stibnite-type Bi2S3, sheet, 2-layer
functional: LDA
calculated band gap: 1.16 eV
measured: bulk Bi2S3 (Pnma): band gap 1.3 eV (direct)

Li3Ag2 (space group P4/mmm, no. 123), (110)-oriented surface, 4.5 Å thick layer
functional: PBE+D4
work function: 3.32 eV

Co3Cu (space group Pm-3m, no. 221)
functional: PBE
net magnetic moment: 1.31 μB/atom

MoSSe (space group P-3m1, no. 164), sheet, 1 ML
functional: r²SCAN+rVV10
remark: doubtful
electron affinity: 4.43 eV